Computed values

Q: What does r²SCAN give for LuCo3P2 [Pmmn]?
A: The energy of formation is -0.9 eV per atom.

Task: estimate the r²SCAN+rVV10 result for CsTmZnTe3 [Cmcm].
Answer: band centre from the valence band top (filled shells, Te 5s) -10.70 eV, electrons per atom (filled shells, Te 5p) 4.9 and band centre from the valence band top (filled shells, Te 5p) -2.01 eV

Q: What does r²SCAN give for La6InGe2S14 [P3]?
A: The states at the Fermi level is 0.17 per eV per atom.

Q: What does r²SCAN give for Ba3TiTa4O15 [Pc]?
A: The distance to the next valence band is 0.00 eV.

Q: What does r²SCAN+rVV10 give for C8H18N4O3 [C2/c]?
A: The mean Bader basin volume (C) is 6.8 Å³, the mean Bader basin volume (H) is 5.5 Å³, the mean Bader basin volume (O) is 15.8 Å³ and the mean Bader basin volume (N) is 10.4 Å³.

Task: estimate the r²SCAN result for PdZn2 [C2/c].
Answer: colour CIELAB (L*) 83, colour CIELAB (a*) -3, colour CIELAB (b*) 10 and colour CIELAB (C*) 10

Task: estimate the r²SCAN+rVV10 result for ZnGeF4 [P-1].
Answer: electrons per atom (filled shells, F 2p) 5.7 and band centre from the valence band top (filled shells, F 2p) -3.97 eV

Task: estimate the r²SCAN shifted to the HSE06 gap result for iridium diselenide (IrSe2) [Pnma].
Answer: refractive index at long wavelengths 4.04, electronic permittivity 16.3, refractive index at 589 nm 5.08, birefringence at long wavelengths 0.360, birefringence at 589 nm 0.558 and onset of direct absorption at 1 per μm 1.11 eV

Q: What does HSE06 give for InSnF3 [Cm]?
A: The calculated band gap is 2.5 eV.

Q: What does r²SCAN give for Hg3SnSe2F6 [C2/m]?
A: The mean Bader charge (Hg) is 0.68 e, the mean Bader charge (Sn) is 2.82 e, the mean Bader charge (Se) is -0.13 e and the mean Bader charge (F) is -0.76 e.

Q: What does r²SCAN+rVV10 give for CsK2Ag3Bi2 [R-3m]?
A: The gap slope with pressure is -88.5 meV/GPa, the calculated gap slope with log volume is 1.89 eV, the calculated least direct gap slope with log volume is 2.67 eV and the hydrostatic bulk modulus is 21.4 GPa.

Task: estimate the r²SCAN + spin-orbit coupling result for FrBrF2 [R-3m].
Answer: r2SCAN gap with the coupling 3.54 eV